DFT results

Formula, Space group, System, Functional, Result, measured
AgCu2Ru, P2/m, -, MACE-MPA-0 (machine-learned potential), shear modulus (Hill average) 53.93 GPa; Young's modulus (Hill average) 144.3 GPa; Poisson's ratio (Hill average) 0.338; longitudinal speed of sound in a polycrystal 4.724 km/s; transverse speed of sound in a polycrystal 2.338 km/s; elastic Debye temperature 323.1 K, -
Pd5Al3, Cmmm, -, PET-MAD-S 1.6 (machine-learned potential), shear modulus (Hill average) 65.40 GPa; Young's modulus (Hill average) 171.0 GPa; Poisson's ratio (Hill average) 0.307; longitudinal speed of sound in a polycrystal 5.150 km/s; transverse speed of sound in a polycrystal 2.717 km/s; elastic Debye temperature 372.0 K, -
CdMgTe6Zn4, P3m1, -, PET-OMAD-S (machine-learned potential), shear modulus (Hill average) 18.53 GPa; Young's modulus (Hill average) 48.73 GPa; elastic constant C11 68.77 GPa; elastic constant C12 33.51 GPa; elastic constant C13 26.24 GPa; elastic constant C33 86.53 GPa, -
Al2Pt5Zn, Cmmm, -, PET-OMat-S (machine-learned potential), shear modulus (Hill average) 81.57 GPa; Young's modulus (Hill average) 214.8 GPa; Poisson's ratio (Hill average) 0.317; longitudinal speed of sound in a polycrystal 4.457 km/s; transverse speed of sound in a polycrystal 2.307 km/s; elastic Debye temperature 313.0 K, -
InNi6Sb, P4/mmm, -, PET-OMat-S (machine-learned potential), shear modulus (Hill average) 73.32 GPa; Young's modulus (Hill average) 192.0 GPa; elastic constant C11 237.0 GPa; elastic constant C12 135.6 GPa; elastic constant C13 131.8 GPa; elastic constant C33 237.0 GPa, -
HgN3NaO6, R3, -, MACE-MPA-0 (machine-learned potential), shear modulus (Hill average) 2.97 GPa; Young's modulus (Hill average) 8.34 GPa; elastic constant C11 15.66 GPa; elastic constant C12 13.14 GPa; elastic constant C13 11.45 GPa; elastic constant C33 27.06 GPa, -
Ag3S4Zr, P-43m, -, PET-OMat-S (machine-learned potential), shear modulus (Hill average) 16.28 GPa; Young's modulus (Hill average) 38.45 GPa; elastic constant C11 47.05 GPa; elastic constant C12 6.58 GPa; elastic constant C44 14.07 GPa; Poisson's ratio (Hill average) 0.181, -
Pt7Al, Fm-3m, -, GGA-PBEsol, shear modulus (Hill average) 78.29 GPa; Young's modulus (Hill average) 214.2 GPa; elastic constant C11 354.6 GPa; elastic constant C12 228.5 GPa; elastic constant C44 90.49 GPa; Poisson's ratio (Hill average) 0.368, -
alpha-tantalum hemicarbide, P-3m1, -, PET-MAD-S 1.6 (machine-learned potential), shear modulus (Hill average) 123.7 GPa; Young's modulus (Hill average) 317.9 GPa; elastic constant C11 430.0 GPa; elastic constant C12 138.8 GPa; elastic constant C13 156.3 GPa; elastic constant C33 461.5 GPa, -
zinc-blende copper(I) bromide, -, -, r²SCAN, shear modulus (Hill average) 11.63 GPa; Young's modulus (Hill average) 32.38 GPa; elastic constant C11 57.53 GPa; elastic constant C12 45.82 GPa; elastic constant C44 18.38 GPa, "C11 43.5 GPa, C12 34.9 GPa, C44 14.7 GPa"
Ba2ZnWO6, Fm-3m, -, GGA-PBEsol, shear modulus (Hill average) 62.71 GPa; Young's modulus (Hill average) 164.2 GPa; elastic constant C11 197.7 GPa; elastic constant C12 116.1 GPa; elastic constant C44 83.67 GPa, -
Cu7Sn3, C2/m, -, MACE-MPA-0 (machine-learned potential), shear modulus (Hill average) 19.42 GPa; Young's modulus (Hill average) 54.69 GPa; Poisson's ratio (Hill average) 0.408; longitudinal speed of sound in a polycrystal 3.791 km/s; transverse speed of sound in a polycrystal 1.492 km/s; elastic Debye temperature 203.0 K, -
Fe6GaMg, P4/mmm, -, SevenNet-0 (machine-learned potential), shear modulus (Hill average) 38.09 GPa; Young's modulus (Hill average) 104.4 GPa; elastic constant C11 156.9 GPa; elastic constant C12 122.5 GPa; elastic constant C13 124.1 GPa; elastic constant C33 150.2 GPa, -
Ga6As5Sb, P3m1, on the lattice of Al6As5Sb, r²SCAN, shear modulus (Hill average) 42.82 GPa; Young's modulus (Hill average) 105.2 GPa; elastic constant C11 127.9 GPa; elastic constant C12 38.51 GPa; elastic constant C13 27.64 GPa; elastic constant C33 137.5 GPa, -
Al4IrNi2Pt, I4mm, -, PET-OMat-S (machine-learned potential), shear modulus (Hill average) 54.63 GPa; Young's modulus (Hill average) 148.6 GPa; elastic constant C11 260.2 GPa; elastic constant C12 100.7 GPa; elastic constant C13 169.2 GPa; elastic constant C33 192.8 GPa, -
B2Cd2O7Si, P-421m, -, SevenNet-0 (machine-learned potential), shear modulus (Hill average) 61.01 GPa; Young's modulus (Hill average) 161.4 GPa; elastic constant C11 277.9 GPa; elastic constant C12 117.2 GPa; elastic constant C13 88.98 GPa; elastic constant C33 233.6 GPa, -